| Formula | Space group | System | Method | Remark | Result |
|---|---|---|---|---|---|
| monoclinic ZrO2 | P21/c | N(O)–Si(Zr) | PBE0 | N_O–Si_Zr(+5) can rearrange into a lower defect; N_O–Si_Zr(+5) may not be converged; N_O–Si_Zr(+4) has rearranged away from the named sites | (5+/4+) CTL above the VBM 1.01 eV |
| RbBe2P3O10 | C2/c | point defect Cl(O), Wyck. 8f, x/a = 0.17, y/b = 0.07, z/c = 0.86 | r2SCAN with HSE06 band edges | - | (+/-) CTL above the VBM 4.70 eV; (+/-) CTL below the CBM 2.90 eV |
| Ca4Bi2O | I4/mmm | point defect O(i) | DD-RSH-CAM | further charges may be stable | (0/2-) CTL above the VBM 0.63 eV; (0/2-) CTL below the CBM 0.92 eV |
| trigonal LiNbO3 | - | point defect Zr(Li) | DD-RSH-CAM | - | (3+/2+) CTL above the VBM 4.69 eV; (3+/2+) CTL below the CBM 1.51 eV |
| cubic Cu3N | - | point defect Li(i) | HSE06 hybrid DFT | - | (+/0) CTL above the VBM 0.85 eV; (+/0) CTL below the CBM 0.02 eV |
| Cd7ZnTe8 | F-43m | In on Cd's site, site 4a at 0 0 0 | DD-RSH-CAM | - | (+/0) CTL above the VBM 2.00 eV; (+/0) CTL below the CBM 0.01 eV |
| alpha-quartz GeO2 | P3121 | N(O)–V(O) | HSE06 hybrid DFT | N_O–v_O(0) has rearranged away from the named sites; N_O–v_O(-1) has rearranged away from the named sites | (0/-) CTL above the VBM 4.10 eV; (0/-) CTL below the CBM 1.36 eV |
| wurtzite ZnO | P63mc | Sb on Zn's site | HSE06 hybrid DFT | further charges may be stable | (3+/2+) CTL above the VBM 1.13 eV; (3+/2+) CTL below the CBM 1.40 eV; (2+/+) CTL above the VBM 1.37 eV; (2+/+) CTL below the CBM 1.16 eV; (+/0) CTL below the CBM 0.03 eV |